Computed values

| compound | space group | case | method | remark | energy of formation [eV] |
|---|---|---|---|---|---|
| orthorhombic Zr₂CN | No. 47 | neutral carbon vacancy defect (Vac_C), 32-atom supercell under +3% (100) biaxial strain ({110} of the parent cubic lattice), pure-element chemical potentials | GGA-PBEsol | - | 1.1 |
| triclinic ordered Si₀.₅Ge₁.₅N₂O | No. 1 | neutral hydrogen interstitial (Hᵢ), 30-atom supercell, referenced to the pure elements | GGA-PBE | doubtful: it includes the strain energy of another functional's geometry | 1.9 |
| monoclinic ordered BaZr₀.₅Ti₀.₅O₃ | No. 8 | neutral oxygen vacancy defect (Vac_O) (next to 1 Ti), 30-atom supercell, referenced to the pure elements | GGA-PBEsol | - | 5.6 |
| monoclinic Hf₃Zr₂CN₄ | No. 8 | neutral hafnium vacancy defect (Vac_Hf) (site 2 of 3), 30-atom supercell, referenced to the pure elements | MACE-MPA-0 (machine-learned potential) | - | 3.8 |
| rhombohedral magnesium cyanamide | No. 166 | neutral magnesium vacancy defect (Vac_Mg), 32-atom supercell, referenced to the pure elements | LDA | doubtful: it includes the strain energy of another functional's geometry | 7.1 |
| hexagonal HfReS₂Se₂ | No. 187 | neutral sulfur-on-selenium antisite (S_Se), 24-atom supercell, referenced to the pure elements | PBE+D3(BJ) | - | -0.7 |
| chalcopyrite zinc germanium arsenide | - | neutral germanium vacancy defect (Vac_Ge), 32-atom supercell, referenced to the pure elements | GGA-PBEsol | - | 2.9 |
| Hg2Mg4Se3Te3 | P3m1 | neutral Mg-on-Hg antisite (next to 4 Te), 48-atom cell, from the pure elements | SevenNet-0+D3(BJ) (machine-learned potential) | - | -1.5 |
| orthorhombic ordered TaAs₀.₅P₀.₅ | No. 44 | neutral tantalum vacancy defect (Vac_Ta) (next to 4 As and 2 P), 36-atom supercell, referenced to the pure elements | GGA-PBEsol | - | 3.7 |
| YPtGa3 | I-4m2 | neutral Ga vacancy (4-fold site), 25-atom cell, from the pure elements | r²SCAN | - | 0.6 |
| orthorhombic niobium molybdenum germanide NbMoGe₄ | No. 26 | neutral niobium interstitial (Nbᵢ), 24-atom supercell, referenced to the pure elements | MACE-MPA-0 (machine-learned potential) | - | 3.5 |
| Sn3GeO8 | Immm | neutral Sn vacancy (site 2 of 2), 24-atom cell, from the pure elements | PBE+D3 | doubtful: it includes the strain energy of another functional's geometry | 10.8 |
| tetragonal lithium iron phosphide LiFeP | No. 129 | neutral lithium vacancy defect (Vac_Li), 24-atom supercell, referenced to the pure elements | PET-OMat-S (machine-learned potential) | - | 1.5 |
| cubic ordered Si₀.₁₂₅Ge₀.₈₇₅ | No. 215 | neutral germanium vacancy defect (Vac_Ge) (next to 4 Ge), 64-atom host supercell, Ge-rich regime | r²SCAN | doubtful: it includes the strain energy of another functional's geometry | 3.0 |
| cubic intermetallic NbAl₁₂ | No. 204 | neutral aluminum interstitial (Alᵢ), 26-atom host supercell, Al-rich regime | GGA-PBE | doubtful: it includes the strain energy of another functional's geometry | 1.7 |
| ZrTiSi4 | Amm2 | neutral Zr-on-Ti antisite, 30-atom cell, from the pure elements | LDA | - | -0.1 |